Within r2SCAN+rVV10, a polar o-phase (Pca21) Hf0.5Zr0.5O2 (111) layer between two grounded Rh (111) contacts (idealized single-domain stack with sharp interfaces, ordered alloy film of 6 cation planes, its in-plane lattice imposed on cubic close-packed Rh, polarization taken as the change from cubic fluorite) (remark: not checked against measurements) is found to have an out-of-plane electric field in the film (negative when opposite to the polarization) of 0.7 MV/cm.

a shorted capacitor of tetragonal (P4mm) PbTiO3 (001) between Pt(001) electrodes (17 cation planes thick, ending in PbO, at -1% biaxial strain, fcc Pt strained to fit the film, abrupt single-domain model) was studied in LDA on r2SCAN+rVV10 geometries (remark: not checked against measurements), where its out-of-plane electric field in the film (negative when opposite to the polarization) equals -1.2 MV/cm.

Within TASK on r2SCAN+rVV10 geometries, a shorted capacitor of tetragonal (P4mm) BaTiO3 (001) between RuO2-ended SrRuO3(001) electrodes (17 cation planes thick, ending in BaO, cubic perovskite SrRuO3 strained to fit the film, abrupt single-domain model, with La in place of all the outermost cations at its top interface, polarized away from the top interface) (remark: not checked against measurements; sensitive to spin; a band edge is near the Fermi level in r2SCAN+rVV10, so carriers may spill into the film) is found to have an out-of-plane electric field in the film (negative when opposite to the polarization) of -0.8 MV/cm.

Within r2SCAN+rVV10, a polar o-phase (Pca21) Hf0.5Zr0.5O2 (001) layer between two grounded Si-terminated WSi2 (001) contacts (8 cation planes thick, ordered alloy, tetragonal WSi2 strained to fit the film, abrupt single-domain model, polarization counted from cubic fluorite) (remark: not checked against measurements) is found to have an out-of-plane electric field in the film (negative when opposite to the polarization) of 3.4 MV/cm.

a polar o-phase (Pca21) Hf0.5Zr0.5O2 (001) layer between two grounded Si-terminated MoSi2 (001) contacts (8 cation planes thick, ordered alloy, tetragonal MoSi2 strained to fit the film, abrupt single-domain model, polarization counted from cubic fluorite) was studied in LDA on r2SCAN+rVV10 geometries (remark: not checked against measurements), where its out-of-plane electric field in the film (negative when opposite to the polarization) equals 3.5 MV/cm.

a polar Pca2_1 ZrO2(111) slab between the (0001) faces of two titanium electrodes shorted together (6 cation planes thick, hcp Ti strained to fit the film, single domain, polarization counted from cubic fluorite) was studied in TASK on r2SCAN+rVV10 geometries (remark: not checked against measurements; the electrode is strained by up to 7.4%; an electrode reconstructed; an interface reacted), where its out-of-plane electric field in the film (negative when opposite to the polarization) equals 0.7 MV/cm.

a polar Pca2_1 Hf0.5Zr0.5O2(001) slab between the (110) faces of two tungsten electrodes shorted together (10 cation layers, ordered cation arrangement, mismatch taken up by straining the bcc W, abrupt interfaces, no domain walls, P = 0 taken at cubic fluorite) was studied in r2SCAN+rVV10 (remark: not checked against measurements), where its out-of-plane electric field in the film (negative when opposite to the polarization) equals 1.6 MV/cm.

(001)-oriented m-HfO2 (P21/c) between two tungsten (110) electrodes shorted to each other (8 cation planes thick, clamped to the polar phase's lattice, twofold axis a along the polar phase's long axis, bcc W strained to fit the film, abrupt single-domain model) was studied in TASK on r2SCAN+rVV10 geometries (remark: not checked against measurements), where its magnitude of the out-of-plane electric field in the film equals 0.1 MV/cm.

Within r2SCAN+rVV10, a w-AlN(0001) capacitor (Pt(111) electrodes, shorted, V = 0) (film thickness 6 cation planes, face-centered cubic platinum strained in-plane to match the film, atomically sharp interfaces, single-domain state) (remark: not checked against measurements; the film is so thin that its interfaces distort its middle; an electrode reconstructed) is found to have an out-of-plane electric field in the film (negative when opposite to the polarization) of 0.2 MV/cm.

Within LDA on r2SCAN+rVV10 geometries, a w-Al0.67Sc0.33N(0001) capacitor (Pt(111) electrodes, shorted, V = 0) (8 cation planes thick, ordered alloy with zigzag chains of the rarer cation, at -2% biaxial strain, fcc Pt strained to fit the film, abrupt single-domain model) (remark: not checked against measurements) is found to have an out-of-plane electric field in the film (negative when opposite to the polarization) of 2.0 MV/cm.

Within r2SCAN+rVV10, a polar Pca2_1 ZrO2(001) slab between the Ti faces of two TiN(111) electrodes shorted together (8 cation layers, rock-salt TiN strained to match the film, abrupt interfaces, single domain, polarization referenced to cubic fluorite) (remark: not checked against measurements; a band edge is near the Fermi level in r2SCAN+rVV10, so carriers may spill into the film) is found to have an out-of-plane electric field in the film (negative when opposite to the polarization) of -3.5 MV/cm.

a w-Al0.67Sc0.33N(0001) capacitor (Mo(110) electrodes, shorted, V = 0) (8 cation planes thick, ordered alloy with zigzag chains of the rarer cation, bcc Mo strained to fit the film, abrupt single-domain model, with 2/3 N added for each outermost cation at its top interface, polarized away from the top interface) was studied in PBEsol on r2SCAN+rVV10 geometries (remark: not checked against measurements; an electrode reconstructed), where its out-of-plane electric field in the film (negative when opposite to the polarization) equals -2.1 MV/cm.

a polar Pca2_1 Hf0.5Zr0.5O2(001) slab between the (110) faces of two molybdenum electrodes shorted together (8 cation planes thick, ordered alloy, bcc Mo strained to fit the film, abrupt single-domain model, polarization counted from cubic fluorite, with Ti in place of all the outermost cations at its top interface, polarized toward the top interface) was studied in RPBE on r2SCAN+rVV10 geometries (remark: not checked against measurements), where its out-of-plane electric field in the film (negative when opposite to the polarization) equals 1.2 MV/cm.

a w-AlN(0001) capacitor (Cu(110) electrodes, shorted, V = 0) (film thickness 8 cation planes, face-centered cubic copper strained in-plane to match the film, atomically sharp interfaces, single-domain state) was studied in PBEsol on r2SCAN+rVV10 geometries (remark: not checked against measurements), where its out-of-plane electric field in the film (negative when opposite to the polarization) equals -6.3 MV/cm.

a w-AlN(0001) capacitor (Au(111) electrodes, shorted, V = 0) (film thickness 8 cation planes, face-centered cubic gold strained in-plane to match the film, atomically sharp interfaces, single-domain state) was studied in r2SCAN+rVV10 (remark: not checked against measurements; the electrode is strained by up to 6.6%), where its out-of-plane electric field in the film (negative when opposite to the polarization) equals -6.3 MV/cm.

Within LDA on r2SCAN+rVV10 geometries, a shorted capacitor of wurtzite Al0.75Y0.25N (0001) between Nb-ended NbN(111) electrodes (8 cation planes thick, ordered alloy with zigzag chains of the rarer cation, rock-salt NbN strained to fit the film, abrupt single-domain model) (remark: not checked against measurements; the electrode is strained by up to 7.4%; an electrode reconstructed) is found to have an out-of-plane electric field in the film (negative when opposite to the polarization) of 1.5 MV/cm.

a SrRuO3/t-PbTiO3 (P4mm)/SrRuO3 (001) junction with RuO2-terminated electrodes at zero bias (short circuit) (17 cation planes thick, ending in PbO, cubic perovskite SrRuO3 strained to fit the film, abrupt single-domain model, with Ba in place of all the outermost cations at its top interface, polarized away from the top interface) was studied in r2SCAN+rVV10 (remark: not checked against measurements; sensitive to spin; a band edge is near the Fermi level in r2SCAN+rVV10, so carriers may spill into the film), where its out-of-plane electric field in the film (negative when opposite to the polarization) equals -4.6 MV/cm.

a w-AlN(0001) capacitor (Pd(110) electrodes, shorted, V = 0) (film thickness 8 cation planes, face-centered cubic palladium strained in-plane to match the film, atomically sharp interfaces, single-domain state) was studied in r2SCAN+rVV10 (remark: not checked against measurements), where its out-of-plane electric field in the film (negative when opposite to the polarization) equals -5.0 MV/cm.

Within r2SCAN+rVV10, a w-AlN(0001) capacitor (Ir(001) electrodes, shorted, V = 0) (film thickness 8 cation planes, face-centered cubic iridium strained in-plane to match the film, atomically sharp interfaces, single-domain state) (remark: not checked against measurements) is found to have an out-of-plane electric field in the film (negative when opposite to the polarization) of 3.2 MV/cm.

Within PBEsol on r2SCAN+rVV10 geometries, a tetragonal P4mm BaTiO3(001) slab between two Co-terminated CoAl(001) contacts held at the same potential (16 cation planes thick, ending in TiO2 below and BaO above, CsCl-type CoAl strained to fit the film, abrupt single-domain model, polarized toward the top interface) (remark: not checked against measurements; carriers spilled into the film in r2SCAN+rVV10, so barriers and fields reflect a pinned band edge, not the interface) is found to have an out-of-plane electric field in the film (negative when opposite to the polarization) of -2.0 MV/cm.

Within LDA on r2SCAN+rVV10 geometries, a polar Pca2_1 Hf0.5Zr0.5O2(001) slab between the N faces of two VN(111) electrodes shorted together (NaCl-type VN strained onto a cation-ordered film of 8 cation planes, sharp-interface monodomain model, polarization relative to the cubic CaF₂-type structure) (remark: not checked against measurements; an electrode reconstructed; sensitive to spin) is found to have an out-of-plane electric field in the film (negative when opposite to the polarization) of 5.4 MV/cm.

a polar Pca2_1 Hf0.5Zr0.5O2(001) slab between the Ti faces of two TiN(111) electrodes shorted together (8 cation planes thick, ordered alloy, rock-salt TiN strained to fit the film, abrupt single-domain model, polarization counted from cubic fluorite, with 1/6 O removed for each outermost cation at its top interface, polarized away from the top interface) was studied in RPBE on r2SCAN+rVV10 geometries (remark: not checked against measurements; the film became distorted at an interface), where its out-of-plane electric field in the film (negative when opposite to the polarization) equals -1.5 MV/cm.

a hexagonal wurtzite Al0.75Sc0.25N(0001) slab between the Ta-terminated (111) surfaces of two TaN electrodes shorted together (single-domain film of 8 cation layers, zigzag-chain ordering of the minority cation, abrupt interfaces, rocksalt TaN coherently strained to the film) was studied in TASK on r2SCAN+rVV10 geometries (remark: not checked against measurements; an electrode reconstructed), where its out-of-plane electric field in the film (negative when opposite to the polarization) equals 1.7 MV/cm.

Within RPBE on r2SCAN+rVV10 geometries, a polar Pca2_1 Hf0.5Zr0.5O2(001) slab between the N faces of two WN(0001) electrodes shorted together (t_FE = 8 cation layers, ordered alloy, WN (NiAs type) strained to match the FE, single domain, abrupt electrode/FE interfaces, P = 0 for cubic fluorite) (remark: not checked against measurements; the electrode is strained by up to 7.2%; the relaxation didn't fully converge; an electrode reconstructed) is found to have an out-of-plane electric field in the film (negative when opposite to the polarization) of 8.0 MV/cm.

t-BaTiO3(001) (space group P4mm) between TiN(001) electrodes in short circuit (16 cation planes thick, ending in TiO2 below and BaO above, rock-salt TiN strained to fit the film, abrupt single-domain model, polarized away from the top interface) was studied in PBEsol on r2SCAN+rVV10 geometries (remark: not checked against measurements; the electrode is strained by up to 6.1%; carriers spilled into the film in r2SCAN+rVV10, so barriers and fields reflect a pinned band edge, not the interface; rough, as the potential in the film isn't linear), where its out-of-plane electric field in the film (negative when opposite to the polarization) equals 1.4 MV/cm.

Within RPBE on r2SCAN+rVV10 geometries, a w-Al0.67Sc0.33N(0001) capacitor (V(001) electrodes, shorted, V = 0) (8 cation planes thick, ordered alloy with zigzag chains of the rarer cation, bcc V strained to fit the film, single domain) (remark: not checked against measurements; the electrode is strained by up to 5.4%; an interface reacted; a band edge is near the Fermi level in r2SCAN+rVV10, so carriers may spill into the film) is found to have an out-of-plane electric field in the film (negative when opposite to the polarization) of -4.4 MV/cm.

a shorted capacitor of wurtzite Al0.67Sc0.33N (0001) between Ti-ended TiN(111) electrodes (8 cation planes thick, ordered alloy with zigzag chains of the rarer cation, at -2% biaxial strain, rock-salt TiN strained to fit the film, abrupt single-domain model) was studied in RPBE on r2SCAN+rVV10 geometries (remark: not checked against measurements; the electrode is strained by up to 7.5%), where its out-of-plane electric field in the film (negative when opposite to the polarization) equals 6.3 MV/cm.

Within r2SCAN+rVV10, a shorted capacitor of tetragonal (P4mm) PbZr0.5Ti0.5O3 (001) between Al(001) electrodes (17 cation planes thick, ending in (Zr,Ti)O2, ordered alloy, fcc Al strained to fit the film, abrupt single-domain model) (remark: not checked against measurements; carriers spilled into the film in r2SCAN+rVV10, so barriers and fields reflect a pinned band edge, not the interface) is found to have an out-of-plane electric field in the film (negative when opposite to the polarization) of 2.6 MV/cm.

Within TASK on r2SCAN+rVV10 geometries, a hexagonal wurtzite Al0.67Sc0.33N(0001) slab between the N-terminated (111) surfaces of two NbN electrodes shorted together (single-domain film of 8 cation layers, zigzag-chain ordering of the minority cation, abrupt interfaces, rocksalt NbN coherently strained to the film) (remark: not checked against measurements; the electrode is strained by up to 5.0%; an electrode reconstructed) is found to have an out-of-plane electric field in the film (negative when opposite to the polarization) of -0.6 MV/cm.

a shorted capacitor of polar (Pca21) Hf0.5Zr0.5O2 (111) between Ru(0001) electrodes (6 cation planes thick, ordered alloy, hcp Ru strained to fit the film, abrupt single-domain model, polarization counted from cubic fluorite, with Si in place of all the outermost cations at its top interface, polarized away from the top interface) was studied in TASK on r2SCAN+rVV10 geometries (remark: not checked against measurements; the film became distorted at an interface), where its out-of-plane electric field in the film (negative when opposite to the polarization) equals 1.8 MV/cm.

Within r2SCAN+rVV10, a hexagonal wurtzite ZnO(0001) slab between the N-terminated (111) surfaces of two NbN electrodes shorted together (thickness 8 cation planes, B1-NbN strained in plane to the ferroelectric, atomically sharp interfaces, monodomain) (remark: not checked against measurements; an electrode reconstructed; sensitive to the k-mesh; carriers spilled into the film in r2SCAN+rVV10, so barriers and fields reflect a pinned band edge, not the interface) is found to have an out-of-plane electric field in the film (negative when opposite to the polarization) of 3.0 MV/cm.

a w-Al0.67Sc0.33N(0001) capacitor (Al(111) electrodes, shorted, V = 0) (8 cation planes thick, ordered alloy with zigzag chains of the rarer cation, fcc Al strained to fit the film, abrupt single-domain model, with 1/3 O added for each outermost cation at its top interface, polarized toward the top interface) was studied in PBEsol on r2SCAN+rVV10 geometries (remark: not checked against measurements; an electrode reconstructed), where its out-of-plane electric field in the film (negative when opposite to the polarization) equals -0.6 MV/cm.